Simulation summary

compound, case, functional, remark, result
a-SiO2 (4.1 OH/nm²), "reaction O-H* + Ru(EtCp)2 → O-Ru(EtCp)* + EtCpH (Ru(EtCp)2 = bis(ethylcyclopentadienyl)ruthenium) at a full inhibitor layer of (3-aminopropyl)triethoxysilane (bound by APTES + H* → SiC7H18NO2* + C2H6O; 1.4 per nm²), simulation cell cross-section 1.45 nm²", r2SCAN+rVV10, not checked against measurements; one patch of a glass that a learned potential made; the slab has a lower form, "reaction energy to the adsorbed products, relative to the separated reactants 1.14 eV"
the reaction CH3CH2CH3* → CH3CH2CH2* + H* on Ru(10-15), -, rev-vdW-DF2, not checked against measurements, energy of reaction with all species adsorbed separately -0.35 eV
reaction Si(CH3)3(N(C(CH3)(NCH3))(CH3))* → Me-amd* + Si(CH3)3* on Cu(111), "Me-amd: N,N'-dimethylacetamidinate", rev-vdW-DF2, not checked against measurements, energy of reaction with all species adsorbed separately -0.01 eV
scission of CH3CH2CH* into CH3CH2C* and H* on the (100) face of the δ phase of Ni2Si terminated by Ni (axes b < a < c), -, optB88-vdW//rev-vdW-DF2, not checked against measurements, energy of reaction with all species adsorbed separately 0.41 eV
splitting of an adsorbed C2H6 molecule into 2 CH3 adspecies on Al/Ir-terminated IrAl(110), -, r2SCAN+rVV10//rev-vdW-DF2, not checked against measurements, energy of reaction with all species adsorbed separately 0.29 eV
dissociation of adsorbed SiClCH2CHCH2 into adsorbed SiCH2CHCH2 and an adsorbed Cl atom on Si-terminated MnP-type RhSi(011) (axes b < a < c), -, optB88-vdW//rev-vdW-DF2, not checked against measurements, energy of reaction with all species adsorbed separately -0.13 eV
amorphous Al2O3 with 7.2 OH per nm², "reaction O-H* + APTES → O-Si(OEt)2(C3H8N)* + EtOH (APTES = (3-aminopropyl)triethoxysilane), 1.11 nm² cell", HSE06-D3(BJ)//r2SCAN+rVV10, not checked against measurements; one patch of a glass that a learned potential made; the slab has a lower form, "reaction energy to the adsorbed products, relative to the separated reactants -2.87 eV; reaction energy to the fully separated products, referenced to the separated reactants -1.87 eV; energy of the separated products relative to the separated reactants, with surface annealing -2.12 eV; ΔE_des (gaseous product) 1.00 eV"
SiI2N(C(CH3)(NCH(CH3)2))(CH(CH3)2)* → iPr-amd* + SiI2* on the Si-terminated CoSi2(111) surface, "iPr-amd: N,N'-diisopropylacetamidinate", rev-vdW-DF2, not checked against measurements, energy of reaction with all species adsorbed separately -0.17 eV
"disordered RuO2 layer on Ru(0001), with 3.8 OH per nm² (a model of ruthenium's native oxide)", "reaction SiMe3(NMe2) → SiC5H15N(H)* (in which the surface's O-H bond parts, with what it took from the surface in brackets; SiMe3(NMe2) = (dimethylamino)trimethylsilane), 1.57 nm² cell", RPBE//r2SCAN+rVV10, not checked against measurements; its electronic state is in doubt; one patch of a glass that a learned potential made, "reaction energy to the adsorbed products, relative to the separated reactants 0.03 eV"
NH(a) → H(a) + N(a) dissociation step on the Ir(111) facet, -, RPBE//rev-vdW-DF2, not checked against measurements, energy of reaction with all species adsorbed separately 0.23 eV
amorphous HfO2 with 6.7 OH per nm², "reaction O-H* + Hf(MeCp)2Me(OMe) → O-Hf(MeCp)2Me* + MeOH (Hf(MeCp)2Me(OMe) = methoxo(methyl)bis(methylcyclopentadienyl)hafnium) at a full inhibitor layer of aniline (bound by aniline + OH* → C6H6N* + H2O; 4.2 per nm²), less one molecule per cell,, 1.19 nm² cell", HSE06-D3(BJ)//r2SCAN+rVV10, "not checked against measurements; a surface atom is drawn up, over an unknown barrier; one patch of a glass that a learned potential made", "reaction energy to the adsorbed products, relative to the separated reactants 0.71 eV; reaction energy to the fully separated products, referenced to the separated reactants 1.14 eV"
amorphous Hf2Si2O5N2, "reaction Si-O + H2O → Si-OH + H-O of one molecule with one Si-O bond, at one 1.59 Å bond picked as typical, with the attacked Si bonded to 4 O, and the leaving O to 1 Si and 1 Hf at an angle of 129° to the bond", PBE0-D3(BJ) on r2SCAN+rVV10 geometries, the same calculation in r2SCAN+rVV10 missed its lab check on reaction energies; a learned potential made the glass; other bonds change too; the search is unsure in glasses with a metal; the attacked bond doesn't fully break, "reaction energy ΔE referenced to the isolated molecule and the bare glass, negative if favorable 0.18 eV"
α-AlF3 (01-12) surface with one additional AlF3 unit on it, "ligand transfer F* + SiCl4 → Cl* + SiFCl3, which hands Cl to the added Al atom (originally bonded to 5 F; already with 2 Cl in place of as many F), 1.92 nm^2 surface supercell", r2SCAN+rVV10, not checked against measurements; a state may be metastable, "ΔE_rxn (separated reactants → separated products, lowest-energy surface configuration found) -0.10 eV"
conversion of adsorbed CHCHC(CHC)CHC and adsorbed oxygen into adsorbed CCHC(CHC)CHC and adsorbed OH on Ni(111), -, optB88-vdW//rev-vdW-DF2, not checked against measurements, energy of reaction with all species adsorbed separately 0.20 eV
breakdown of Mo(CH3)Cl already adsorbed on molybdenum (321) into MoCl* and CH3*, -, optB88-vdW//rev-vdW-DF2, this method puts whole depositions too far uphill, energy of reaction with all species adsorbed separately -0.40 eV
reaction SiH4* → SiH3* + H* on Ni/Si-terminated NiSi(111) precovered with 1.9 (Cp) per nm², cell cross-section 1.54 nm^2, RPBE//rev-vdW-DF2, not checked against measurements, energy of reaction with all species adsorbed separately -1.19 eV